Simulation summary

fcc Pd by LDA (VWN) → average DOS within approximately ±0.2 eV of the Fermi level 2.124 states/eV per atom, average Fermi velocity 3.018 10⁵ m/s, ħω_p (directional average) 7.499 eV, product of resistivity and electron mean free path, averaged over directions 4.031 10⁻¹⁶ Ω m² [experimental value: plasma energy 6.5 eV (crystalline, Drude fit)]